r2SCAN predicts that Li$_2$O (lithium oxide) (P-62m, no. 189) has a mass per unit volume of 2.21 g/cc, a decomposition energy ΔE$_d$ (compound minus competing phases) of 115 meV atom⁻¹ and a crystal binding energy relative to isolated atoms of 3.87 eV/atom. When Li2O (CaF2 type, Fm-3m) is measured, the density is 2.013 g/cm³. When Li2O (Fm-3m) is measured, the cohesive energy is 279.7 kcal/mol, or 4.043 eV per atom (experimental atomization energy per formula unit).

PBE predicts that LaHSe (P-62m, no. 189) has a mass per unit volume of 5.83 g/cc and a crystal binding energy relative to isolated atoms of 4.44 eV/atom.

r2SCAN gives cubic BaSnO3 (Pm-3m) a mass per unit volume of 7.16 g/cc, a decomposition energy ΔE$_d$ (compound minus competing phases) of -36 meV atom⁻¹ and a crystal binding energy relative to isolated atoms of 5.23 eV/atom. Experimentally, it has a density of 7.24 g/cm³.

r2SCAN+U+rVV10 predicts that SrCrTeO$_6$ (C2, no. 5) has a mass per unit volume of 4.99 g/cc and a decomposition energy ΔE$_d$ (compound minus competing phases) of 16 meV atom⁻¹.

r2SCAN+rVV10 predicts that Zr$_3$O$_4$TeS (P4/nmm, no. 129) has a mass per unit volume of 6.20 g/cc, a decomposition energy ΔE$_d$ (compound minus competing phases) of 26 meV atom⁻¹ and a crystal binding energy relative to isolated atoms of 6.88 eV/atom.

r2SCAN predicts that the Mn-Ir compound MnIr$_2$ (Pnma, no. 62) has a mass per unit volume of 17.58 g/cc, a decomposition energy ΔE$_d$ (compound minus competing phases) of 79 meV atom⁻¹, a crystal binding energy relative to isolated atoms of 6.07 eV/atom and an electronic DOS g(E$_F$) of 0.72 per eV per atom.

r2SCAN predicts that CsBrCl (I4/mmm, no. 139) has a mass per unit volume of 3.28 g/cc, a decomposition energy ΔE$_d$ (compound minus competing phases) of 5 meV atom⁻¹ and a crystal binding energy relative to isolated atoms of 2.65 eV/atom.

r2SCAN gives the Sc-Hf-Zr-Pt compound Sc$_2$Hf$_2$ZrPt$_5$ (Cmcm, no. 63) a mass per unit volume of 13.41 g/cc, a decomposition energy ΔE$_d$ (compound minus competing phases) of 15 meV atom⁻¹, a crystal binding energy relative to isolated atoms of 6.73 eV/atom and an electronic DOS g(E$_F$) of 0.60 per eV per atom.

r2SCAN predicts that AsCl5 (P-43m) has a mass per unit volume of 2.16 g/cc, a decomposition energy ΔE$_d$ (compound minus competing phases) of 47 meV atom⁻¹ and a crystal binding energy relative to isolated atoms of 2.11 eV/atom.

r2SCAN predicts that Fe$_{12}$Sn$_3$Sb (iron tin antimonide) (P-6m2, no. 187) has a mass per unit volume of 8.38 g/cc, a decomposition energy ΔE$_d$ (compound minus competing phases) of 69 meV atom⁻¹, a crystal binding energy relative to isolated atoms of 4.20 eV/atom and an electronic DOS g(E$_F$) of 0.61 per eV per atom.

r2SCAN+rVV10 predicts that Mg$_2$Cd$_2$SeS$_3$ (Pmc2$_1$, no. 26) has a mass per unit volume of 3.80 g/cc, a decomposition energy ΔE$_d$ (compound minus competing phases) of 36 meV atom⁻¹ and a crystal binding energy relative to isolated atoms of 3.47 eV/atom.

r2SCAN predicts that Lu$_2$U$_3$O$_{10}$ (lutetium uranium oxide) (P-1, no. 2) has a mass per unit volume of 10.69 g/cc and a crystal binding energy relative to isolated atoms of 7.31 eV/atom.

r2SCAN gives MnNiBe (P63/mmc) a mass per unit volume of 6.48 g/cc, a crystal binding energy relative to isolated atoms of 4.10 eV/atom and an electronic DOS g(E$_F$) of 0.32 per eV per atom.

r2SCAN+rVV10 predicts that LuTh$_2$Te$_7$ (lutetium thorium telluride) (P2$_1$/m, no. 11) has a mass per unit volume of 7.85 g/cc, a decomposition energy ΔE$_d$ (compound minus competing phases) of 15 meV atom⁻¹, a crystal binding energy relative to isolated atoms of 4.77 eV/atom and an electronic DOS g(E$_F$) of 0.13 per eV per atom.

r2SCAN gives BaSi (barium silicide) (Cmcm, no. 63) a mass per unit volume of 4.34 g/cc, a decomposition energy ΔE$_d$ (compound minus competing phases) of -30 meV atom⁻¹, a crystal binding energy relative to isolated atoms of 3.88 eV/atom and an electronic DOS g(E$_F$) of 0.24 per eV per atom. When it is measured, the density is 4.433 g/cm³ (X-ray).

r2SCAN+U gives Fe$_3$VO$_6$ (iron vanadium oxide) (Pna2$_1$, no. 33) a mass per unit volume of 4.89 g/cc and a decomposition energy ΔE$_d$ (compound minus competing phases) of 28 meV atom⁻¹.

r2SCAN+U predicts that NaUWO$_6$ (sodium uranium tungsten oxide) (P2$_1$, no. 4) has a mass per unit volume of 7.14 g/cc and a decomposition energy ΔE$_d$ (compound minus competing phases) of 25 meV atom⁻¹.

r2SCAN+rVV10 predicts that tetragonal AgInGeS4 (I-4) has a mass per unit volume of 4.16 g/cc and a crystal binding energy relative to isolated atoms of 3.66 eV/atom.

r2SCAN+rVV10 predicts that Hg2SiTe4 (I-4) has a mass per unit volume of 6.95 g/cc, a decomposition energy ΔE$_d$ (compound minus competing phases) of -20 meV atom⁻¹ and a crystal binding energy relative to isolated atoms of 2.48 eV/atom.

r2SCAN+rVV10 predicts that Sr(OH)$_2$·2H$_2$O (Fmm2, no. 42) has a mass per unit volume of 2.41 g/cc, a decomposition energy ΔE$_d$ (compound minus competing phases) of 92 meV atom⁻¹ and a crystal binding energy relative to isolated atoms of 3.91 eV/atom.

r2SCAN+rVV10 predicts that Ba$_3$Pb$_4$Te$_7$ (barium lead telluride) (R3, no. 146) has a mass per unit volume of 6.65 g/cc, a decomposition energy ΔE$_d$ (compound minus competing phases) of 30 meV atom⁻¹ and a crystal binding energy relative to isolated atoms of 3.77 eV/atom.

r2SCAN predicts that CePdF$_6$ (cerium palladium fluoride) (Fm-3m, no. 225) has a mass per unit volume of 3.74 g/cc, a decomposition energy ΔE$_d$ (compound minus competing phases) of 51 meV atom⁻¹ and a crystal binding energy relative to isolated atoms of 4.63 eV/atom.

r2SCAN+U+rVV10 gives NaMn$_2$O$_3$(OH) (Pc, no. 7) a mass per unit volume of 4.11 g/cc and a decomposition energy ΔE$_d$ (compound minus competing phases) of 26 meV atom⁻¹.

r2SCAN predicts that AgBi$_2$S$_3$Cl (P2$_1$/m, no. 11) has a mass per unit volume of 6.59 g/cc, a decomposition energy ΔE$_d$ (compound minus competing phases) of 0 meV atom⁻¹ and a crystal binding energy relative to isolated atoms of 3.04 eV/atom.